[EAM (force field)] rhombohedral Ti2Co3Al3 in R3m: bulk modulus B = 88 GPa
[PBE] cubic ordered Si0.625Ge0.375 in P-43m: bulk modulus B = 78 GPa
[PET-OMat-S (machine-learned potential)] tetragonal FeCoNiAl in P4mm: bulk modulus B = 160 GPa
[PET-OMat-S+D3(BJ) (machine-learned potential)] trigonal Ga4TeSe2S in P3m1: bulk modulus B = 30 GPa
[PET-OMat-S+D3(BJ) (machine-learned potential)] cubic Cs4Sn3PbBr12 in Im-3m: bulk modulus B = 21 GPa
[SevenNet-0 (machine-learned potential)] monoclinic ordered Ta0.5Nb0.5Al3 in C2/m: bulk modulus B = 128 GPa
[PBEsol] triclinic YInGa2Al2N6 in P1: bulk modulus B = 169 GPa
[PBEsol] monoclinic MgSiO3 in C2/m: bulk modulus B = 171 GPa; vs observed: MgSiO3 (pyroxene): bulk modulus 107 GPa
[rigid-ion Morse (force field)] MgZnO2 in P4/mmm: bulk modulus B = 178 GPa
[SevenNet-0 (machine-learned potential)] orthorhombic Cu2NiO4 in Imma (remark: doubtful: it relaxed to a cell whose proportions differ from the given one's by over 8%): bulk modulus B = 127 GPa
[PET-OMat-S (machine-learned potential)] hexagonal HfWN2 in P-6m2: bulk modulus B = 307 GPa
[MACE-MPA-0+D3(BJ) (machine-learned potential)] Li4InGa3Se8 in R3m: bulk modulus B = 37 GPa
[SevenNet-l3i5 (machine-learned potential)] monoclinic Cd6Te3SSe2 in Cm: bulk modulus B = 39 GPa
[PBEsol] trigonal Al6SbP2As3 in P31m: bulk modulus B = 73 GPa
[SevenNet-0+D3(BJ) (machine-learned potential)] rhombohedral KRbSn2O3 in R-3m: bulk modulus B = 23 GPa
[PET-OMAD-S (machine-learned potential)] trigonal Hf3ZrTi2C3N3 in P31m: bulk modulus B = 228 GPa